Computed values

Formula & Method & Remark & (0/−) defect level above the top of the valence band [eV] & (0/−) defect level below the bottom of the conduction band [eV] & (0/-1) charge transition level relative to the vacuum level [eV] \\
\hline
NO on Se's site in free-standing monolayer InSe & rev-vdW-DF2 & such values missed their lab check & 0.78 & 0.69 & -5.38 \\